scheelite-type HfGeO$_{4}$, germanium-site antimony, 1 in every 4 substituted | DFT-LDA (remark: doubtful: the moment doesn't fit the electron count, so bands are partly filled on this k-mesh) | calculated largest eigenvalue gap in the neighborhood of the Fermi level: 1.958 eV | calculated ε(lowest unoccupied) − ε(highest occupied): 0.000 eV
γ-CuBr in F$\bar{4}$3m | PW91 (remark: doubtful: it includes the strain energy of another functional's geometry) | E$_{f}$: -0.34 eV per atom [observed: formation enthalpy -25.1 kcal/mol, or -0.544 eV/atom (sphalerite, 298 K)]
ordered Sc$_{0.5}$In$_{0.5}$N in P4/mmm, (1 1 0) surface, film 11.3 angstroms in thickness | DFT-LDA | VBM depth below vacuum: 4.08 eV
rock-salt BaSe in Fm-3m, (110) surface, 14.1 Å film | PBE+D3 | electron affinity χ: 2.21 eV [observed: BaSe (cubic, Fm-3m): electron affinity 0.95 eV (298 K)]
rutile-type SiO$_{2}$, (1 0 0) surface, film 8.4 angstroms in thickness | LAK | electron affinity χ: 3.48 eV [observed: SiO2 (amorphous): electron affinity 0.9 eV (298 K)]
C, substitutional fluorine dopant in a sheet, 1 in every 32 substituted | GGA-PBEsol | work function φ: 4.87 eV
ordered GaSe$_{0.5}$S$_{0.5}$ in P3m1, nanosheet, 3L | SevenNet-l3i5+D3(BJ) (machine-learned potential) | cleavage energy E$_{cl}$: 0.31 J m⁻²
AgInI$_{2}$ in I4/mcm | GGA-PBEsol | Θ$_{D}$ (elastic): 125.8 K
Ba$_{3}$CaRu$_{2}$O$_{9}$ in P$\bar{3}$m1, neutral barium monovacancy (site 2 of 2), 30-atom host supercell | GGA-PBEsol (remark: doubtful) | near-Fermi-level density of states (DOS, window half-width ≈ 0.4 eV): 0.524 states/eV per atom
NaTaS$_{3}$ in Pm$\bar{3}$m | r2SCAN meta-GGA | calculated electronic band gap: 0.00 eV
ordered Sr$_{0.5}$Ca$_{0.5}$TiO$_{3}$ in I$\bar{4}$2m, (1 0 0) surface, film 10.9 angstroms in thickness | r2SCAN meta-GGA (remark: doubtful: it includes the strain energy of another functional's geometry) | E$_{surf}$: 1.08 J m⁻²
ordered SnSSe$_{0.5}$Te$_{0.5}$ in Cm, nanosheet, 2L | DFT-LDA | cleavage energy E$_{cl}$: 0.24 J m⁻²
FePtNi$_{6}$ in P4/mmm | GGA-PBE | near-Fermi-level density of states (DOS, window half-width ≈ 0.4 eV): 1.202 states/eV per atom | spin polarization P close to the Fermi level: -53.32 % | maximum atom-resolved spin moment: 2.882 μB
chalcopyrite LiInTe$_{2}$ | GGA-PBE | lattice parameter along the a axis: 6.525 Å | lattice parameter c: 12.80 Å [observed: a = 6.398, c = 12.46 Å (chalcopyrite)]
W, (111)-oriented film, t ≈ 7 Å, outermost W atoms replaced with Fe | optB86b-vdW | near-Fermi-level density of states (DOS, window half-width ≈ 0.2 eV): 1.002 states/eV per atom | spin polarization P close to the Fermi level: -14.96 % | maximum atom-resolved spin moment: 2.269 μB
BN in Fmm2, nanosheet, 3L | rev-vdW-DF2 | average nearest-neighbor distance: 1.449 Å | thickness excluding van der Waals radii: 6.619 Å | mean interlayer d-spacing: 3.309 Å